Computed values

- AlN (10$\bar{1}$0) face with all top aluminum sites singly occupied by OH and all top nitrogen sites singly occupied by hydrogen, C atom (bonded to 3 H and Al; one of 3 alike) of intact adsorbed AlMe3, adsorption density 1.08 nm⁻²: HSE06 ΔSCF on r2SCAN+rVV10 geometries (remark: not checked against measurements; the surface is metastable, as it has a lower form) C 1s binding energy shift relative to C bonded to 3 H and Al in gas-phase trimethylaluminum -1.97 eV
- (0001)-oriented 4H-SiC with a single OH attached to every outermost silicon atom, C atom (in C6H18N3Ti; bonded to 3 H and N; one of 6 alike) of the adsorbed product of the step O-H* + Ti(NMe2)4 → O-Ti(NMe2)3* + HNMe2, adsorption density 1.02 nm⁻²: r2SCAN ΔSCF on r2SCAN+rVV10 geometries (remark: not checked against measurements; an idealized termination; the product may have lower forms) shift of the C 1s binding energy relative to C bonded to 3 H and N in gaseous Ti(NMe2)4, mean over 8 alike atoms -0.37 eV, initial-state part of the C 1s shift (relative to C bonded to 3 H and N in gaseous Ti(NMe2)4, a mean over 8 such atoms) 0.67 eV, final-state (screening) part of the C 1s shift (relative to C bonded to 3 H and N in gaseous Ti(NMe2)4, a mean over 8 such atoms) -1.04 eV